Computed values

With BEEF-vdW, we obtain for a neutral As self-interstitial in FeZrAs₂ (P4/nmm, #129) (32-atom supercell) a D(E) averaged from about 0.4 eV below to about 0.4 eV above E_F of 0.582 states/eV per atom.

Calculations on a (110) slab of Sc₄WRu₅ (P4/mmm, #123) (6.6 Å slab) with DFT-HSE06 yield a calculated E_gap of 0.00 eV.

Calculations on a (100) slab of CoPTe (Pca2₁, #29) (11.6 Å slab) with DFT-r2SCAN yield a mean nearest-neighbour distance of 2.305 Å, an extent of the slab's atomic coordinates along the surface normal of 10.38 Å and a smallest interatomic separation of 2.133 Å.

With DFT-r2SCAN, we obtain for a (112̄0) slab of KLiPdCl₆ (P312, #149) (6.3 Å slab) an electron affinity χ of 5.35 eV.

Calculations on a (100) slab of dreyerite (BiVO₄) (7.3 Å slab) with DFT (LDA) (remark: doubtful: it includes the strain energy of another functional's geometry) yield an E_surf of 0.52 J m-2.

Calculations on Mg₂Sc₃Cu (P4/mmm, #123) with r²SCAN+SOC yield a D(E) averaged from about 0.4 eV below to about 0.4 eV above E_F of 0.851 states/eV per atom.

Calculations on Be3HgMg2Te6 (Cm) with HSEsol (remark: doubtful) yield an electron effective mass of 0.40 m_e.

Calculations on Ti5Mo3 (P4/mmm) with PET-OMAD-S (machine-learned potential) yield a formation energy from the elements of -0.06 eV/atom.